rock-salt silver chloride, under uniaxial strain of +0.75% in the [110] direction
functional: MACE-MPA-0+D3(BJ) (machine-learned potential)
E_strained − E_unstrained: 0.054 meV/atom
uniaxial stress σ (positive in tension): 0.108 GPa

Ti2N2O (Cmc21), +2% uniaxial strain along [100]
functional: PBEsol
remark: doubtful
direction-averaged hole mass mh (harmonic mean): 1.864 m_e

Li2PNbS6 (R3), -1% uniaxial strain along [1-100]
functional: PBE+D3(BJ)
remark: doubtful
direction-averaged hole mass mh (harmonic mean): 1.004 m_e

FeB2O4F (P1)
functional: PBE+U
net magnetic moment μ: 0.2 μB per atom